Simulation summary

TM gives the (100) surface of SrSeO3 [Pnma] (12.5 Å film) (remark: doubtful: it includes the strain energy of another functional's geometry) a γ_surf of 0.4 J/m2.

MACE-MPA-0 (machine-learned potential) predicts that the orthorhombic WNbTaSi₆(100) surface [Fmm2] (4.6 Å thick film) has a γ_surf of 1.7 J/m2.

MACE-MPA-0 (machine-learned potential) gives the (11-20) surface of Ba2Pt6AlP [R-3m] (9.8 Å film) a γ_surf of 1.0 J/m2.

HSE06 gives the (001) surface of BaNCOI [Pnma] (17.7 Å film) a γ_surf of 0.3 J/m2.

PET-OMat-S (machine-learned potential) gives the orthorhombic ZnZr₂Si(010) surface [Amm2] (3.8 Å thick film) a γ_surf of 1.9 J/m2.

PBEsol gives the monoclinic Cu₃Ag₄(110) surface [C2/m] (10.9 Å thick film) a γ_surf of 1.4 J/m2.

PET-OMat-S (machine-learned potential) predicts that the (010) surface of Ga3AlN4 [Cm] (4.7 Å film) has a γ_surf of 1.9 J/m2.

LDA predicts that the (100) surface of Ca4Sb2N [I4/mmm] (9.5 Å film) (remark: doubtful: it includes the strain energy of another functional's geometry) has a γ_surf of 0.9 J/m2.